Simulation summary

| Compound | Case | Theory | Remark | Result |
|---|---|---|---|---|
| Ru(0001)-p(2×2)-O (θ = 1/4, hcp sites) | C atom (bonded to 3 H and C) of intact adsorbed acetic acid, coverage 0.99 per nm² | PBEsol ΔSCF on r2SCAN+rVV10 geometries | the hole is probably overscreened in this small cell | BE(C 1s) relative to the Fermi edge with single-line experimental calibration 285.60 eV |
| amorphous HfO2 with 6.7 F per nm² | C atom (bonded to 3 H and Si; one of 3 alike) of intact adsorbed SiMe3(NMe2), coverage 0.84 per nm² | r2SCAN ΔSCF on r2SCAN+rVV10 geometries | its lab check passed, but had no case like this; one small patch, and a learned potential made the glass; the surface is metastable, as it has a lower form | C 1s binding energy (referenced to the vacuum level of the adsorbate-free surface, calibrated to one measured line) 290.25 eV |
| clean Ir(111) surface | C atom (in C8H13Pt; bonded to H, 2 C and Pt; one of 2 alike) of the adsorbed product of the step Pt(MeCp)Me3 → Pt(MeCp)Me2* + Me*, coverage 0.98 per nm² | RPBE ΔSCF on r2SCAN+rVV10 geometries | its lab check passed, but had no case like this; the product may have lower forms | BE(C 1s) relative to the Fermi edge with single-line experimental calibration 284.07 eV |
| RuAl(110) (clean surface) | C atom (bonded to H and 2 C, and to 2 Ru of the surface; one of 2 alike) of intact adsorbed CoCp2, coverage 1.00 per nm² | PBEsol ΔSCF on r2SCAN+rVV10 geometries | its lab check passed, but had no case like this; partly dissociated, with a bond stretched by over 18%; at best metastable, as a reacted form is lower | BE(C 1s) relative to the Fermi edge with single-line experimental calibration 284.84 eV |
| pristine (001) facet of C54-type TiSi₂ | C atom (bonded to 3 H and Al) of intact adsorbed AlMe2Cl, coverage 0.64 per nm² | r2SCAN ΔSCF on r2SCAN+rVV10 geometries | its lab check passed, but had no case like this; the thin slab distorts; the surface is metastable, as it has a lower form; at best metastable, as a reacted form is lower | BE(C 1s) relative to the Fermi edge with single-line experimental calibration 283.78 eV |
| NH₂-terminated AlN(0001) with NH₃ replacing NH₂ on one in four of the top Al atoms | C atom (in C5HF6O2, which has no bond to the surface; bonded to 3 F and C; one of 2 alike) of reacted hexafluoroacetylacetone (enol) (split into C5HF6O2 (with no bond to the surface) and H (on N)), coverage 1.00 per nm² | PBEsol ΔSCF on r2SCAN+rVV10 geometries | its lab check passed, but had no case like this; the slab has an unscreened polarization field; the slab's own field lowers the top's lines by roughly 0.55 eV against the substrate's; other products may be lower | C 1s binding energy (referenced to the vacuum level of the adsorbate-free surface, calibrated to one measured line) 295.68 eV |
| hydroxylated α-cristobalite SiO₂(101) (single silanols, 4.9 OH/nm²) | C atom (in C4H11NSi; bonded to 2 H, N and C; one of 2 alike) of the adsorbed product of the step O-SiH2(NEt2)* + H → O-SiH(NEt2)* + H2 (earlier: SiH2(NEt2)2 binds at O-H and loses NEt2 as HNEt2), coverage 0.61 per nm² | PBEsol ΔSCF on r2SCAN+rVV10 geometries | its lab check passed, but had no case like this; the product may have lower forms | C 1s binding energy (referenced to the vacuum level of the adsorbate-free surface, calibrated to one measured line) 291.18 eV |
| gaseous di-sec-butylamine (HNsBu2) | C atom (bonded to 2 H and 2 C; one of 2 alike), isolated molecule | r2SCAN ΔSCF on r2SCAN+rVV10 geometries | - | carbon 1s ionisation energy referred to the vacuum level and calibrated against one measured line 290.20 eV; XPS chemical shift of C 1s vs. C bonded to 4 H in CH₄(g) -0.64 eV; initial-state part of BE(C 1s) − BE(1s of C bonded to 4 H in CH₄ gas) 0.27 eV; final-state contribution to the C 1s core-level shift relative to C bonded to 4 H in gas-phase CH₄ -0.91 eV |
| amorphous Al2O3 with 7.2 OH per nm² | C atom (in C12H31N4W; bonded to 3 H and N; 0.6 Å above the adsorbate-free surface's top heavy atom; one of 3 alike) of reacted W(NtBu)2(NMe2)2 (turned into C12H31N4W (with H from the slab, on O)), coverage 0.45 per nm² | HSE06 ΔSCF on r2SCAN+rVV10 geometries | its lab check passed, but had no case like this; one small patch, and a learned potential made the glass; the surface is metastable, as it has a lower form; other products may be lower | C 1s binding energy (referenced to the vacuum level of the adsorbate-free surface, calibrated to one measured line) 290.64 eV |
| gaseous trimethylantimony (SbMe3) | C atom (bonded to 3 H and Sb; one of 3 alike), isolated molecule | r2SCAN ΔSCF on r2SCAN+rVV10 geometries | its lab check passed, but lacked some of these elements | carbon 1s ionisation energy referred to the vacuum level and calibrated against one measured line 289.76 eV; XPS chemical shift of C 1s vs. C bonded to 4 H in CH₄(g) -1.08 eV; initial-state part of BE(C 1s) − BE(1s of C bonded to 4 H in CH₄ gas) 0.26 eV; final-state contribution to the C 1s core-level shift relative to C bonded to 4 H in gas-phase CH₄ -1.34 eV |
| TiN(100) (clean surface) | C atom (bonded to H and 2 N) of intact adsorbed imidazole, coverage 0.86 per nm² | PBEsol ΔSCF on r2SCAN+rVV10 geometries | its lab check passed, but had no case like this; the hole is probably overscreened in this small cell | BE(C 1s) relative to the Fermi edge with single-line experimental calibration 286.71 eV |
| clean Mo(110) surface | C atom (bonded to H and 2 N, and to 2 Mo of the surface) of intact adsorbed 1,2,4-triazole, coverage 0.89 per nm² | PBEsol ΔSCF on r2SCAN+rVV10 geometries | its lab check passed, but had no case like this | BE(C 1s) relative to the Fermi edge with single-line experimental calibration 285.96 eV |
| bare monoclinic ZrO2(-111) | C atom (bonded to 3 H and N; one of 5 alike) of intact adsorbed HfCp(NMe2)3, coverage 0.75 per nm² | PBEsol ΔSCF on r2SCAN+rVV10 geometries | its lab check passed, but had no case like this | C 1s binding energy (referenced to the vacuum level of the adsorbate-free surface, calibrated to one measured line) 290.22 eV |
| bare Rh(111) | C atom (bonded to O and Co, and to 3 Rh of the surface; one of 2 alike) of intact adsorbed dicobalt hexacarbonyl tert-butylacetylene, coverage 1.01 per nm² | r2SCAN ΔSCF on r2SCAN+rVV10 geometries | its lab check passed, but had no case like this; at best metastable, as a reacted form is lower | BE(C 1s) relative to the Fermi edge with single-line experimental calibration 285.39 eV |
| NiAl(110) (clean surface) | C atom (bonded to N and 3 C) of intact adsorbed tBuNH2, coverage 1.08 per nm² | r2SCAN ΔSCF on r2SCAN+rVV10 geometries | its lab check passed, but had no case like this; the hole is probably overscreened in this small cell | BE(C 1s) relative to the Fermi edge with single-line experimental calibration 286.72 eV |
| clean W(110) surface | C atom (bonded to 3 H and C) of intact adsorbed EtCOOH, coverage 0.88 per nm² | PBEsol ΔSCF on r2SCAN+rVV10 geometries | its lab check passed, but had no case like this | BE(C 1s) relative to the Fermi edge with single-line experimental calibration 284.55 eV |
| gaseous isobutene | C atom (bonded to 3 C), isolated molecule | PBEsol ΔSCF on r2SCAN+rVV10 geometries | - | carbon 1s ionisation energy referred to the vacuum level and calibrated against one measured line 290.86 eV; XPS chemical shift of C 1s vs. C bonded to 4 H in CH₄(g) 0.02 eV |
| bare amorphous InGaZnO₄ substrate | C atom (in C6H15InN; bonded to 2 H, N and C) of reacted (3-dimethylaminopropyl)dimethylindium (split into C6H15InN (on O) and CH3 (on In)), coverage 0.86 per nm² | PBEsol ΔSCF on r2SCAN+rVV10 geometries | its lab check passed, but had no case like this; one small patch, and a learned potential made the glass; other products may be lower | C 1s binding energy (referenced to the vacuum level of the adsorbate-free surface, calibrated to one measured line) 291.38 eV |
| bare (0001) face of beta-Si₃N₄ | C atom (in C2H5Zn; bonded to 2 H, C and Zn, and to Si of the surface) of reacted ZnEt2 (split into C2H5Zn (on N and Si) and C2H5 (on Si)), coverage 0.67 per nm² | PBEsol ΔSCF on r2SCAN+rVV10 geometries | its lab check passed, but had no case like this; the surface is metastable, as it has a lower form; other products may be lower | C 1s binding energy (referenced to the vacuum level of the adsorbate-free surface, calibrated to one measured line) 290.26 eV |
| clean NiSi(010) slab (Miller indices referred to the Pnma cell with b shortest) | C atom (in C2H3O; bonded to O and C, and to Si and Ni of the surface) of reacted acetic acid (split into C2H3O (on Ni and Si) and OH (on Si)), coverage 0.89 per nm² | r2SCAN ΔSCF on r2SCAN+rVV10 geometries | its lab check passed, but had no case like this; the thin slab distorts; the surface is metastable, as it has a lower form; other products may be lower | BE(C 1s) relative to the Fermi edge with single-line experimental calibration 284.34 eV |
| bare Si(100), with buckled dimers (p(2×2)) | C atom (bonded to O and Co; one of 2 alike) of intact adsorbed CoCp(CO)2, coverage 0.85 per nm² | HSE06 ΔSCF on r2SCAN+rVV10 geometries | its lab check passed, but had no case like this; partly dissociated, with a bond stretched by over 18%; less sure, as electrons probably drifted into a level that the hole pulls down | C 1s binding energy (referenced to the vacuum level of the adsorbate-free surface, calibrated to one measured line) 292.67 eV |
| bare GaAs(110) | C atom (bonded to 3 H and O) of intact adsorbed MeOH, coverage 0.74 per nm² | PBEsol ΔSCF on r2SCAN+rVV10 geometries | its lab check passed, but had no case like this; less sure, as electrons probably drifted into a level that the hole pulls down | C 1s binding energy (referenced to the vacuum level of the adsorbate-free surface, calibrated to one measured line) 291.81 eV |
| gaseous hexacarbonylmolybdenum (Mo(CO)6) | C atom (bonded to O and Mo; one of 6 alike), isolated molecule | HSE06 ΔSCF on r2SCAN+rVV10 geometries | its lab check passed, but lacked some of these elements | carbon 1s ionisation energy referred to the vacuum level and calibrated against one measured line 293.77 eV; XPS chemical shift of C 1s vs. C bonded to 4 H in CH₄(g) 2.93 eV |